Compound; Symmetry; Case; Theory; Remark; Result
amorphous InGaZnO4 quenched at 3 K/ps; -; O atom (bonded to 1 In and 2 Ga at 1.83 to 2.11 Å), pristine, quenched model 8; HSE06 on r2SCAN geometries; "such values missed their lab check; a learned potential made the glass; the sign means little, as η is near 1"; ¹⁷O C_Q -4.11 MHz
alpha-quartz SiO2; -; Hf incorporated on the Si sublattice paired with the H interstitial (Hf_Si–H_i), charge -1, C1 symmetry, local vibrational mode: the 3rd highest of 4, in a phonon gap; r2SCAN; -; "KE(defect H)/KE(mode) 0.70; mode kinetic energy fraction on O at 2.16 Å from the defect's H 0.06; fraction of the mode's kinetic energy on a Si atom 1.77 Å from the defect's H atom 0.04; angle of the mode eigenvector to the crystallographic c axis at the defect's hydrogen atom 35 deg"
gas-phase dissociation SiCl3(OPh)⁺ → SiCl2(OPh) + Cl⁺; -; -; ωB97M-V//ωB97X-D3(BJ); not checked against measurements; 0 K dissociation energy 9.38 eV
diamond cubic Si; Fd-3m, #227; substitutional La dopant (La_Si); HSE06; "not converged with the cell's size; less sure for a partly filled d or f shell; a charge may not be stable; not checked against measurements"; "(0/+1) CTL above the VBM 0.56 eV; donor ionization energy (0/+1) 0.58 eV; acceptor ionization energy (−1/0) 0.75 eV; (−1/0) CTL below the CBM 0.39 eV"
Cu; Fm-3m, #225; tin as a solute on the (111) face, fcc-site adsorption of Sn on the 12.4 Å wide terraces of unreconstructed (557), A steps ({100} microfacets), 1 adatom per 7.6 Å of step; PBEsol; converged only to about 0.04 eV; ΔΦ relative to the clean surface -0.16 eV
monoclinic ZrO2; -; Y incorporated on the Zr sublattice paired with the H interstitial (Y_Zr–H_i), charge state 0, C1 symmetry; HSE06 at r2SCAN's lattice; -; "hydrogen–oxygen bond distance in the defect center 0.972 Å; H···O distance from the defect H atom to the nearest acceptor it points toward 1.935 Å"
Ni substituting for W at the Σ7 (321)[-111] symmetric tilt grain boundary in bcc W; -; 0 K tensile test normal to the GB at fixed cross section, one Ni solute per 0.38 nm² of GB, bicrystal model with 60 sites, 5.5 Å smallest width and 13 Å GB spacing, elongation relative to the clean bicrystal, tension positive; RPBE; -; "normal component of stress at 0% extension 5.8 GPa; normal component of stress at 3% extension 15.4 GPa; normal component of stress at 6% extension 23.0 GPa; normal component of stress at 9% extension 28.4 GPa; normal component of stress at 9.75% extension 29.2 GPa"
a vacancy of S beside a vacancy of S across the layer in free-standing monolayer 2H-WS2; -; -; r2SCAN+rVV10 + spin-orbit coupling; such values missed their lab check; "acceptor ionization energy (−1/0) 1.48 eV; (−1/0) CTL below the CBM 0.23 eV; (0/-1) transition level referenced to vacuum -4.24 eV"
amorphous In-Zn oxide (In:Zn = 1:2); -; "hydroxyl's H at interstitial H (charge -1; with two electrons trapped on metals)"; HSE06 on r2SCAN geometries; "such values missed their lab check, which had only other elements; a learned potential made the glass; most sites may ionize in a larger cell; some sites include a lasting rearrangement of the glass; most sites are probably less stable than at charge +1"; "unsigned quadrupolar coupling C_Q of the ²H nucleus, average of 8 sites 0.242 MHz; lowest absolute value of C_Q(²H) across 8 sites 0.174 MHz; largest absolute ²H quadrupole coupling constant C_Q among 8 sites 0.293 MHz; ²H C_Q magnitude std. dev. (1σ, 8 sites) 0.045 MHz"
CNH* → NH* + C* on C-precovered Rh(111) (4.0 C/nm²); -; A = 1.01 nm²; rev-vdW-DF2; "this method missed its lab check on clean surfaces' barriers; the barrier may be too high, as the path starts above the reactants' lowest state; the layer rearranges into a higher form than its reference, and a lower one may exist"; "Ea from the adsorbed reactant 1.92 eV; coverage-induced shift of the transition-state energy from its clean-surface value, both relative to the gas phase 0.77 eV"
an isolated pair of neutral Kr and Sr atoms; -; lowest electronic state found, spin-unrestricted; scalar-relativistic r2SCAN; -; "number of spin-up minus spin-down electrons with the atoms 0.7 Å apart 0.00; number of spin-up minus spin-down electrons with the atoms 0.8 Å apart 0.00; number of spin-up minus spin-down electrons with the atoms 0.9 Å apart 0.00; number of spin-up minus spin-down electrons with the atoms 1 Å apart 2; number of spin-up minus spin-down electrons with the atoms 1.1 Å apart 2; number of spin-up minus spin-down electrons with the atoms 1.2 Å apart 4"
regular Si-O bond near the interface of SiO2 on Si(001); -; 0.7 Å into the amorphous SiO2 from interface 1, total charge 0, reaction: among the atoms of Si-O + H2O, a step that breaks O-H and forms Si-O and O-H; r2SCAN+rVV10; "one path at one site in one model; a more direct path may be much lower; not checked against measurements"; reverse barrier 0.36 eV
(000-1) surface of 4H-SiC with H adsorbed on the remaining sites; -; "reaction SiH2Cl* + H* → SiH2* + HCl(g) (elimination from an adsorbed fragment; the group's Cl leaves with the other site's H, and its Si atom bonds to that site) at two neighbouring top atoms (C-SiH2Cl and C-H), simulation cell of area 0.98 nm²"; r2SCAN+rVV10; charges from the smooth valence density; "Bader partial charge q of the C reaction center in the transition state -2.38 e; Bader partial charge q of the H reaction center in the transition state 0.27 e; Bader partial charge q of the Si reaction center in the transition state 2.58 e; Bader partial charge q of the Cl reaction center in the transition state -0.74 e"
the reaction Ru(tmm)(CO)3(g) + 3 O2(g) → Ru(s) + 2 CO2(g) + 5 CO(g) + 3 H2(g); -; tmm: trimethylenemethane; ωB97M(2) with measured sublimation enthalpies; the same calculation in ωB97M-V missed its lab check; ΔH(298 K) of reaction -9.19 eV
the intermediate in the aqueous oxidation of the Si-H bond of Si(OSiH3)2(SiH3)-H (a cluster model of silicon's native oxide) by HO2⁻; -; "3 further explicit waters, etchant at 1 mol/L, multistep oxidation; at this point: adduct"; B3LYP-D4/C-PCM; -; Si(central)–H(leaving) bond length 1.491 Å
CaF2; Fm-3m, #225; Ca vacancy defect paired with the H interstitial (v_Ca–H_i), lowest formation energy configuration for each q; HSE06; not checked against measurements; "acceptor ionization energy (−1/0) 1.47 eV; pressure coefficient of ε(0/-1) − EV 30 meV/GPa; d(EC − ET)/dp, 0/-1 level 46 meV/GPa"
gaseous SnMe(NH2)3; -; name: triamido(methyl)tin; B2GP-PLYP-D3(BJ)//ωB97X-D3(BJ); "not checked against measurements; the ion is at best metastable"; "adiabatic electron affinity -0.18 eV; vertical detachment energy (VDE) of the anion 1.00 eV"
the gas-phase reaction BH2 → BH + H; -; -; CCSD(T)//PBE0-D3(BJ); not checked against measurements; bond-breaking enthalpy at 298 K 332.0 kJ mol⁻¹
Si substituting for one Ir atom 2.2 Å beneath the stepped Ir(211) surface; -; -; RPBE on rescaled rev-vdW-DF2 geometries; the same calculation in rev-vdW-DF2 missed its lab check on pure metals; "ΔE_sub (Si from Si(s), Ir to Ir(s)) -0.79 eV; solute segregation energy (zero at the corresponding site 4.6 Å deep, negative where this site is more stable) -0.55 eV"
cubic (zinc blende) Al0.75Sc0.25N with 8.33% cation substitution by Zn and 8.33% anion substitution by O; -; stress-free, Al32Sc12Zn4N44O4 SQS supercell, one configuration; LDA; not checked against measurements; a lattice parameter 4.468 Å
HfZrO4; Cmmm, #65; Ta incorporated on the Hf sublattice (Ta_Hf); r2SCAN with HSE06 band edges; "a further charge may be stable; this method missed its lab check"; q_max (stable charge states) 1 e
amorphous In-Zn oxide (In:Zn = 1:1); -; "metal with a share of the trapped electrons at interstitial H (charge -1; with two electrons trapped on metals)"; HSE06 on r2SCAN geometries; "such values missed their lab check, which had only other elements; a learned potential made the glass; most sites may ionize in a larger cell; some sites aren't minima in HSE06; most sites include a lasting rearrangement of the glass; most sites are probably less stable than at charge +1"; mean absolute ¹¹⁵In NQCC (C_Q) for the 5 sites with 5 O in the first coordination shell 225 MHz
amorphous Al2O3 with 7.2 OH per nm²; -; C atom (bonded to 2 H, O and C) of intact adsorbed SiMe3(OEt), coverage 0.90 per nm²; r2SCAN on r2SCAN+rVV10 geometries; "one small patch, and a learned potential made the glass; the surface is metastable, as it has a lower form"; "net Bader charge of the carbon atom in the ground state 0.53 e; Bader charge of C with the core hole (hole charge included) -0.58 e; change in adsorbate Bader electron population from the ground state to the core-hole state (overestimates electron transfer) 0.09"
SiH(SiH3)F-SiH3 + HO2⁻ reaction in water (Si–Si bond oxidation, silicon cluster model); -; multistep oxidation in 1 M etchant with 3 extra explicit solvent waters; ωB97M-V/C-PCM//B3LYP-D4; this method missed its lab check; "Gibbs energy of the fourth transition state relative to the separated reactants (Si-O forms, Si-Si breaks, O-O breaks and H transfer, 25 °C) -9.6 kJ/mol; ΔG of the product complex vs. separated reactants (25 °C) -559.4 kJ mol⁻¹"
amorphous In-Ga-Zn oxide (In:Ga:Zn = 4:2:3); -; "O atom (bonded to 1 In, 1 Ga and 1 Zn; 2.67 Å from the defect) at an O vacancy (charge +2; the missing O was bonded to 2 In, 1 Ga and 1 Zn; nearest metals In at 2.0 Å, Zn at 2.3 Å, Ga at 2.3 Å, In at 2.7 Å and In at 3.4 Å)"; r2SCAN; "not checked against measurements; a learned potential made the glass; the structure isn't a minimum in HSE06; without the cell's charged background, about 0.2 eV higher per unit of positive charge; with the core hole its sign may differ"; "O 1s binding energy shift in the initial-state approximation, relative to the O mean in the pristine film -0.04 eV; initial-state oxygen 1s core-electron binding energy minus that of the same atom without the defect 0.05 eV"
aqueous conversion of [WO2(O2)(OH)]⁻ (roughly trigonal bipyramidal, singlet, ligand bound by 2 O) to [WO2(O2)(OH)(H2O)]⁻ (octahedral, singlet, ligand bound by 2 O); -; "balanced by liquid water; ligand, in any protonation state: peroxide"; r2SCAN-D4/SMD//B3LYP-D4 with no outer waters; not checked against measurements; standard free energy change ΔG° at 25 °C 18.9 kJ mol⁻¹
clean Si0.75Ge0.25(001)-2×1, strained to the lattice of Si (−1.0%); -; reaction BH3(g) → BH2* + H* (dissociative adsorption) at the two atoms of one dimer (bare Si and bare Si), 2.36 nm² cell; r2SCAN+rVV10; one random arrangement of the alloy; "TS distance between the B and Si atoms that become bonded 1.97 Å; TS distance between the H and Si atoms that become bonded 1.52 Å; R(B-H) in the transition-state geometry, bond broken 1.95 Å; lower bound on the size of the imaginary frequency along the reaction coordinate at the TS 270 cm^-1"
reaction of OH⁻ with GeH2(GeH3)-H (a germanium cluster model) in water that breaks the Ge–H bond; -; microsolvated by 3 extra waters, 1 mol/L etchant, direct reaction without forming an adduct, not the most favorable path found; r2SCAN-D4/SMD//B3LYP-D4; "this method missed its lab check; ωB97M-V's barriers for Ge and SiGe are far above those from measured etch rates"; Gibbs free energy barrier at 25 °C (largest rise from the reactants or any preceding minimum) 122.7 kJ mol⁻¹
ScSi; Cmcm, #63; 0.2 atomic percent excess silicon; PBEsol + dilute-defect thermodynamics; "the same calculation in r2SCAN missed its lab check on diffusion in compounds; a lower path may exist"; "Q_eff for Si vacancy-mediated diffusion, ∥ b, 300 °C (E_f + Em) 7.66 eV; Arrhenius activation energy of Db for the Si antisite-vacancy pair at 300 °C, including defect formation and migration 2.74 eV; effective activation energy for divacancy-mediated diffusion along the b axis at 300 °C (formation + migration) 5.77 eV; Q_eff for Si interstitial-mediated diffusion, ∥ b, 300 °C (E_f + Em) 3.66 eV"
rutile TiO2 with 1 Ti replaced by P and 1 O by N in a supercell of 8 formula units; -; lowest-energy ordering found, stress-free lattice, symmetry P1, ideal rutile axes chosen so that a ≤ b, single domain, mechanically clamped response at 0 K; PBEsol; "the same calculation in r2SCAN+rVV10 missed its lab check; the cell is polar, so this may be a frozen ferroelectric's response; undoped rutile TiO2 comes out much too soft"; "relative permittivity εr in the b direction from the D–E chord between ±1 MV/cm 89.1; induced polarisation along the b axis at 1 MV/cm, in the stiffer sense 7.24 μC cm⁻²; stored energy density U under an electric field of 1 MV/cm in the less polarizable sense along b 3.53 J/cm³; induced polarisation along the b axis at 1 MV/cm (softer polarity) 8.37 μC cm⁻²; Wst (1 MV/cm, E ∥ b, softer sense) 4.27 J/cm³"
Mo adatom on Ag(110); -; -; transition-state theory on PBEsol with r2SCAN+rVV10's prefactor; "the same calculation in r2SCAN+rVV10 missed its lab check on barriers; the adatom is metastable, as it's lower once it enters or rearranges the surface"; "jump rate per path in the next-easiest direction after the easiest at 25 °C 5e-11 s⁻¹; jump rate per path in the next-easiest direction after the easiest at 100 °C 1.9e-06 s⁻¹; jump rate per path in the next-easiest direction after the easiest at 250 °C 0.32 s⁻¹; jump rate per path in the next-easiest direction after the easiest at 400 °C 260 s⁻¹"
wurtzite GaN; P63mc; Al on Ga's site next to interstitial N, charge +1, spin 1, about Cs symmetry, nucleus: Ga with 4 N at 1.92 to 1.95 Å, 4.56 Å from the atom with the most spin, mean of 2 alike; PBEsol on HSE06 geometries; the isotropic part lacks core polarization; "isotropic hyperfine parameter a(⁶⁹Ga) 9.30 MHz; dipolar hyperfine coupling T(⁶⁹Ga) (A∥ = A_iso + 2T) 1.24 MHz"